First-principles data

| Formula | Symmetry | Functional | Remark | Result |
|---|---|---|---|---|
| La$_{2}$Pd$_{2}$Zn | #127 | r²SCAN | - | 5d orbital population per La atom (occupied states) 2.3; occupied La 5d band center relative to the Fermi level -2.19 eV; 4f orbital population per La atom (occupied states) 0.2; occupied La 4f band center relative to the Fermi level -2.19 eV; 4d orbital population per Pd atom (occupied states) 9.2; occupied Pd 4d band center relative to the Fermi level -3.42 eV |
| HfNbO₄ | P2₁/c, monoclinic | r²SCAN | - | density of states at the Fermi level 0.12 per eV per atom |
| Y$_{4}$PdGa$_{3}$ | #25 | r²SCAN | - | K$_{0}$ 74 GPa |
| SrSc$_{2}$In$_{3}$ | #123 | r²SCAN | - | Drude plasma frequency 3.26 eV; √⟨v_F²⟩ 3.81 ×10⁵ m/s; ρλ 20.9 ×10⁻¹⁶ Ω m²; minimum plasma energy ħω_p 2.05 eV; ω$_{p}$,max 3.71 eV; ρ × λ (best axis) 16.4 ×10⁻¹⁶ Ω m² |
| K$_{3}$AcPu$_{2}$O$_{9}$ | #156 | r²SCAN | - | V/N 17 Å^3/atom |
| LaRu2GeN | Cmcm | r²SCAN | metallic, and in good metals electrons carry most of the heat | κ$_{el}$ at 300 K from the Wiedemann–Franz relation 20 W/(m K); ratio of bulk modulus to shear modulus 2.45; longitudinal sound velocity v$_{L}$ 5.52 km/s; S-wave velocity V$_{S}$ 2.84 km/s; average sound velocity 3.18 km/s; Debye temperature 373 K; κ$_{L}$,min 0.97 W/(m K) |
| Hf$_{3}$Mo$_{2}$Pt | #164 | r²SCAN | - | resistivity–mean free path product along the worst axis 13.7 ×10⁻¹⁶ Ω m² |
| manganese tungstate | #15 | HSE | - | computed minimum vertical gap between the valence and conduction bands 3.48 eV; bandgap calculated with spin–orbit coupling (SOC) 3.31 eV |
| AgAt | F-43m | r2SCAN+rVV10 | - | elastic constant C$_{11}$ 32.4 GPa; elastic constant C$_{12}$ 29.0 GPa; elastic constant C$_{44}$ 6.0 GPa |
| Ag$_{2}$GaBS$_{4}$ | #82 | r²SCAN | - | modulus of rigidity 21.6 GPa; Young's modulus of elasticity 59.4 GPa; Poisson's ratio (μ) 0.38; crystallographic density D$_{x}$ 4.69 g cm⁻³; bulk modulus B 80.2 GPa; universal anisotropy 0.44 |
| MgTaCo$_{2}$ | #123 | r²SCAN | - | reflectance at 450 nm 45 %; reflectance at 550 nm 50 %; reflectance at 633 nm 50 %; reflectance at 650 nm 50 % |
| CaRu2SiC | Cmcm | r²SCAN | - | elastic constant C$_{44}$ 39.4 GPa; elastic constant C$_{55}$ 80.9 GPa; elastic constant C$_{66}$ 72.0 GPa |
| manganese aluminum | #62 | r²SCAN | - | V$_{zz}$ at the Mn nucleus -3.21 ×10²¹ V/m²; manganese electric field gradient (EFG) asymmetry parameter 0.14; magnitude of the Mn quadrupole coupling constant 25.6 MHz; highest nuclear quadrupole resonance frequency of manganese 7.65 MHz; V$_{zz}$ at the Al nucleus 0.89 ×10²¹ V/m²; aluminum electric field gradient (EFG) asymmetry parameter 0.32 |
| Pd16S7 | I-43m | r²SCAN | - | Drude plasma frequency 1.86 eV; √⟨v_F²⟩ 1.76 ×10⁵ m/s; ρλ 27.4 ×10⁻¹⁶ Ω m² |
| Ti$_{3}$Te$_{5}$ | #2 | r2SCAN+rVV10 | - | Drude plasma frequency 1.44 eV; √⟨v_F²⟩ 2.09 ×10⁵ m/s; ρλ 54.5 ×10⁻¹⁶ Ω m²; minimum plasma energy ħω_p 1.10 eV; ω$_{p}$,max 1.76 eV; ρ × λ (best axis) 36.6 ×10⁻¹⁶ Ω m² |
| LaCuBN | #129 | r²SCAN | - | reflectance at 450 nm 27 %; reflectance at 550 nm 32 %; reflectance at 633 nm 51 %; reflectance at 650 nm 58 % |